Simulation summary

DFT-HSE06 predicts that oxygen interstitial defect in a-Ga-Zn-O, Ga/Zn = 1/1 (at a site where it rests at charge 0 as a peroxide ion, with O bonded to Ga at 1.98 Å, Zn at 2.15 Å, and O bonded to Ga at 1.92 Å, Zn at 1.98 Å, Zn at 2.15 Å) (remark: a learned potential made the glass; not checked against measurements, and a related check on crystals missed; one site in one model) has a (0/2-) thermodynamic transition level above the valence band edge of 1.65 eV.
DFT-r2SCAN predicts that interstitial O in InGaZnO4 (P2/m) (with its cations ordered, net spin 1 μB at charge +1 and 0 μB at charge 0) (remark: one charge would lose its carrier to a band; this method missed its lab check) has a (1+/0) thermodynamic transition level above the valence band edge of -0.13 eV and a (1+/0) thermodynamic transition level below the conduction band edge of 1.93 eV.
r²SCAN with HSE06 band edges predicts that Mnᵢ in ferroelectric orthorhombic zirconia (remark: a lower state may be missing; less sure for a partly filled d or f shell; the host's gap may be too narrow) has a (4+/3+) thermodynamic transition level above the valence band edge of 2.10 eV, a (4+/3+) thermodynamic transition level below the conduction band edge of 3.40 eV, a (3+/2+) thermodynamic transition level above the valence band edge of 2.61 eV, a (3+/2+) thermodynamic transition level below the conduction band edge of 2.89 eV, a (2+/1+) thermodynamic transition level above the valence band edge of 3.35 eV and a (2+/1+) thermodynamic transition level below the conduction band edge of 2.15 eV.
dielectric-dependent range-separated hybrid r²SCAN gives Ni_Mo point defect in suspended monolayer 2H-MoSe₂ (remark: such values missed their lab check) a (1-/2-) thermodynamic transition level above the valence band edge of 2.27 eV, a (1-/2-) thermodynamic transition level below the conduction band edge of 0.17 eV and a vacuum-referenced (-1/-2) charge transition level of -3.71 eV.